DFT-PBEsol predicts that beryllium and zirconium co-doped AlN, rocksalt phase, at 4.17% and 4.17% of the cation sites, respectively (fully relaxed, single Al₄₄Be₂Zr₂N₄₈ SQS) (remark: the same calculation in r2SCAN+rVV10 missed its lab check) has an energy difference from the wurtzite phase, E − E_wurtzite of 211.6 meV per formula unit. DFT (r2SCAN) predicts that rock salt ZnS with Mg on 33.3% of the cation sites (stress-free, one quasi-random Zn32Mg16S48 cell) (remark: the same calculation in r2SCAN+rVV10 missed its lab check) has an energy difference from the wurtzite phase, E − E_wurtzite of 392.7 meV per formula unit. DFT (r2SCAN) predicts that Sr/Ti co-substituted GaN in the layered hexagonal phase, kept flat, with cation-site fractions of 4.17% and 4.17%, respectively (fully relaxed, single Ga₄₄Sr₂Ti₂N₄₈ SQS) (remark: not checked against measurements) has an energy difference from the wurtzite phase, E − E_wurtzite of 447.3 meV per formula unit. DFT-PBEsol predicts that rock salt AlN with Ga on 16.7% of the cation sites and Gd on 16.7% of the cation sites (stress-free, one quasi-random Al32Ga8Gd8N48 cell) (remark: the same calculation in r2SCAN+rVV10 missed its lab check) has an energy difference from the wurtzite phase, E − E_wurtzite of 357.2 meV per formula unit. DFT (r2SCAN) predicts that zinc blende ZnO doped with Sn on 4.17% of cation sites, charge-compensated by cation vacancies on 4.17% of cation sites (fully relaxed, single Zn₄₄Sn₂O₄₈ SQS) (remark: not checked against measurements) has an energy difference from the wurtzite phase, E − E_wurtzite of 26.1 meV per formula unit. DFT-PBEsol gives zinc blende ZnO co-doped with 25% Li and 25% Al on the cation sites (fully relaxed, single Zn₂₄Li₁₂Al₁₂O₄₈ SQS) (remark: not checked against measurements) an energy difference from the wurtzite phase, E − E_wurtzite of 8.3 meV per formula unit. DFT (LDA) predicts that lithium and yttrium co-doped ZnO, rocksalt phase, at 4.17% and 4.17% of the cation sites, respectively (fully relaxed, single Zn₄₄Li₂Y₂O₄₈ SQS) (remark: the same calculation in r2SCAN+rVV10 missed its lab check) has an energy difference from the wurtzite phase, E − E_wurtzite of 165.8 meV per formula unit. r2SCAN+rVV10 predicts that lithium and vanadium co-doped AlN, rocksalt phase, at 12.5% and 12.5% of the cation sites, respectively (fully relaxed, single Al₃₆Li₆V₆N₄₈ SQS) (remark: this method missed its lab check; a structure wasn't relaxed in its final electronic state; a structure has almost no gap, so the k-mesh may be too coarse; sensitive to the k-mesh or electronic state) has an energy difference from the wurtzite phase, E − E_wurtzite of 41.2 meV per formula unit. r2SCAN+rVV10 predicts that gallium and yttrium co-doped AlN, rocksalt phase, at 12.5% and 12.5% of the cation sites, respectively (fully relaxed, single Al₃₆Ga₆Y₆N₄₈ SQS) (remark: this method missed its lab check) has an energy difference from the wurtzite phase, E − E_wurtzite of 391.2 meV per formula unit. DFT-PBEsol predicts that layered hexagonal (held flat) AlN with Y on 16.7% of the cation sites, with the dopants confined to every second basal plane (stress-free, Al40Y8N48 cell) (remark: not checked against measurements) has an energy difference from the wurtzite phase, E − E_wurtzite of 214.1 meV per formula unit. r2SCAN+rVV10 gives zinc blende AlN co-doped with 8.33% Be and 8.33% Ti on the cation sites (fully relaxed, single Al₄₀Be₄Ti₄N₄₈ SQS) (remark: not checked against measurements) an energy difference from the wurtzite phase, E − E_wurtzite of 35.0 meV per formula unit. DFT-PBEsol predicts that rock salt AlN with Mg on 25% of the cation sites and Zr on 25% of the cation sites (stress-free, one quasi-random Al24Mg12Zr12N48 cell) (remark: the same calculation in r2SCAN+rVV10 missed its lab check) has an energy difference from the wurtzite phase, E − E_wurtzite of -75.2 meV per formula unit. DFT (r2SCAN) gives Zn₀.₆₇Mg₀.₃₃O, layered hexagonal, buckling suppressed by constraint, Be dopant on 4.17% of cation sites (fully relaxed, single Zn₃₀Mg₁₆Be₂O₄₈ SQS) (remark: not checked against measurements) an energy difference from the wurtzite phase, E − E_wurtzite of 68.4 meV per formula unit. r2SCAN+rVV10 gives Be/Ge co-substituted GaN in the layered hexagonal phase, kept flat, with cation-site fractions of 12.5% and 12.5%, respectively (fully relaxed, single Ga₃₆Be₆Ge₆N₄₈ SQS) (remark: not checked against measurements) an energy difference from the wurtzite phase, E − E_wurtzite of 458.9 meV per formula unit. DFT (LDA) gives zinc blende AlN doped with 8.33% Fe on the cation sites (fully relaxed, single Al₄₄Fe₄N₄₈ SQS) (remark: not checked against measurements) an energy difference from the wurtzite phase, E − E_wurtzite of 34.3 meV per formula unit. DFT-PBEsol predicts that rs-Al₀.₆₇Sc₀.₃₃N doped with 8.33 cation% Hf and 8.33 anion% C (fully relaxed, single Al₂₈Sc₁₆Hf₄C₄N₄₄ SQS) (remark: the same calculation in r2SCAN+rVV10 missed its lab check) has an energy difference from the wurtzite phase, E − E_wurtzite of 7.9 meV per formula unit. DFT-PBEsol gives AlN constrained to the flat-layered hexagonal structure with Y (25% of total cations) segregated to every second cation layer along [0001] (Al₃₆Y₁₂N₄₈ cell at its equilibrium lattice parameters) (remark: not checked against measurements) an energy difference from the wurtzite phase, E − E_wurtzite of 163.2 meV per formula unit. r2SCAN+rVV10 gives layered hexagonal AlN (layers constrained to be planar) co-doped with 2.08% Ti on the cation sublattice and 2.08% C on the anion sublattice (fully relaxed, single Al₄₇TiCN₄₇ SQS) (remark: not checked against measurements) an energy difference from the wurtzite phase, E − E_wurtzite of 205.7 meV per formula unit. DFT (r2SCAN) gives Ti-doped layered hexagonal ZnO with charge-compensating cation vacancies (Ti on 4.17%, vacancies on 4.17% of cation sites), layers held flat (fully relaxed, single Zn₄₄Ti₂O₄₈ SQS) (remark: not checked against measurements) an energy difference from the wurtzite phase, E − E_wurtzite of 79.6 meV per formula unit. DFT (LDA) predicts that layered hexagonal AlN (layers constrained to be planar) co-doped with 2.08% Si on the cation sublattice and 2.08% C on the anion sublattice (fully relaxed, single Al₄₇SiCN₄₇ SQS) (remark: not checked against measurements) has an energy difference from the wurtzite phase, E − E_wurtzite of 194.4 meV per formula unit. DFT-PBEsol gives zinc blende Al₀.₆₇Sc₀.₃₃N co-doped with 8.33% Ca and 8.33% Ti on the cation sites (fully relaxed, single Al₂₄Sc₁₆Ti₄Ca₄N₄₈ SQS) (remark: not checked against measurements) an energy difference from the wurtzite phase, E − E_wurtzite of 120.5 meV per formula unit. r2SCAN+rVV10 gives rock-salt Zn₀.₆₇Mg₀.₃₃O with 8.33% In substitution and 4.17% compensating cation vacancies (both per cation site) (fully relaxed, single Zn₂₆Mg₁₆In₄O₄₈ SQS) (remark: this method missed its lab check) an energy difference from the wurtzite phase, E − E_wurtzite of -47.8 meV per formula unit. DFT (r2SCAN) predicts that rock salt GaN with Li on 4.17% of the cation sites and Hf on 8.33% of the cation sites (stress-free, one quasi-random Ga42Hf4Li2N48 cell) (remark: the same calculation in r2SCAN+rVV10 missed its lab check) has an energy difference from the wurtzite phase, E − E_wurtzite of 722.5 meV per formula unit. r2SCAN+rVV10 predicts that flat-constrained layered hexagonal Al₀.₇₅Sc₀.₂₅N with 2.08% P substitution on the anion sublattice (fully relaxed, single Al₃₆Sc₁₂PN₄₇ SQS) (remark: not checked against measurements) has an energy difference from the wurtzite phase, E − E_wurtzite of 152.6 meV per formula unit.